DFT results

HSE06 hybrid DFT predicts that PdPtRh8 (space group #83) has a lowest optical phonon frequency at Γ (imaginary shown as negative) of 125.3 cm⁻¹.
DFT (PBEsol) gives In8P7As (space group F-43m) a lowest optical phonon frequency at Γ (imaginary shown as negative) of 47.78 cm⁻¹.